Simulation summary

An O atom (bonded to 2 Ga and 1 Zn; 3.43 Å from the defect) at an O vacancy (charge +2; the missing O was bonded to 2 In and 2 Ga; nearest metals In at 2.3 Å, Ga at 2.5 Å, In at 2.6 Å, Ga at 3.0 Å and Ga at 3.3 Å) in InGaZnO4 (amorphous, low density, 5.53 g/cm³) was studied in r2SCAN meta-GGA (remark: not checked against measurements; a learned potential made the glass; without the cell's charged background, about 0.2 eV higher per unit of positive charge; with the core hole its sign may differ), where its initial-state O 1s binding-energy shift (relative to its element's mean in the defect-free film) equals -0.41 eV and its initial-state O 1s binding-energy shift (relative to the same atom without the defect) equals -0.05 eV.